formula & case & theory & remark & result \\
\hline
bare copper(111) & C6H6 adsorbed, 0.88 nm² cell & r²SCAN+rVV10 & - & E_ads of the molecule (negative = bound) -0.79 eV \\
gaseous MoCl(NCMe)2 & name: bis(acetonitrile)chloromolybdenum & ωB97M-V//ωB97X-D3(BJ) & not checked against measurements; spin-contaminated & adiabatic EA with rearrangement of the anion 1.87 eV; vertical detachment energy (VDE) of the structurally rearranged anion 2.05 eV \\